Calculated properties

Task: estimate the r2SCAN+rVV10 result for orthorhombic Mg₂GeSe₄ [Pnma].
Answer: cohesive energy (Ec) 3.63 eV atom⁻¹

Task: estimate the r2SCAN+rVV10 result for cubic In₃La [Pm3̄m].
Answer: cohesive energy (Ec) 3.64 eV atom⁻¹